First-principles data

Tc3Pd (space group P63/mmc) | r²SCAN | shear modulus: 158 GPa | Young's modulus: 398 GPa
cubic InAl₃Sb₄ (indium aluminum antimonide) (space group P4̄3m), Cr substituting for Al (Cr_Al) | the study of a defect (r2SCAN+rVV10, against HSE06's band edges) | defect's formation energy in mid-gap, under the growth that favours it: 1.37 eV
trigonal IrPt₂ intermetallic (space group P3̄m1), neutral Ir vacancy (V_Ir) | r2SCAN with the RPA's correction | energy of a vacancy of Ir with the RPA's correction: 1.07 eV
orthorhombic BaMgO₂ (barium magnesium oxide) (space group Cmcm) | r²SCAN | net moment: 0.00 μB/atom
orthorhombic SrAgGe₂ (strontium silver germanide) (space group Cmcm) | r²SCAN | net moment: 0.00 μB/atom
TaW3B4 (space group Pmm2), (111) surface | r²SCAN (remark: on the TaWB2 side of (111), with the saddle 0.30 eV below the gas) | barrier to splitting gaseous H2O in r2SCAN: 0.00 eV
tetragonal Ba₅Sr₄Ca₄ intermetallic (space group I4/m) | r2SCAN+rVV10 | shear modulus: 7 GPa | Young's modulus: 17 GPa
orthorhombic Ni₂HfSi (nickel hafnium silicide) (space group Pnma), (1 0 1) face | r²SCAN (remark: on (101), with the saddle 1.06 eV below the gas) | barrier to splitting gaseous H2O in r2SCAN: 0.00 eV
monoclinic Cu₂ZnGeTe₂S₂ (space group C2) | r2SCAN+rVV10 | density: 5.46 g/cm³ | energy above competing phases: 56 meV/atom | cohesive energy: 3.48 eV/atom
Y3Pt7Si4 (space group C2/m) | r²SCAN | density: 12.17 g/cm³ | energy above competing phases: 14 meV/atom | cohesive energy: 6.23 eV/atom | states at Fermi level: 0.33 per eV per atom
rhombohedral Pb₆IrO₁₂ (lead iridium oxide) (space group R3̄) | GGA-PBEsol | mean surface energy of the equilibrium shape: 0.452 J/m² | share of the equilibrium shape on its main form of face: 37 % | flatness of the equilibrium shape: 1.06 | elongation of the equilibrium shape: 1 | sphericity of the equilibrium shape: 0.93 | formation energy of a 5 nm particle: -0.905 eV per atom
cubic Cd₄TeS₃ (space group P4̄3m) | r2SCAN+rVV10 | net moment: 0.00 μB/atom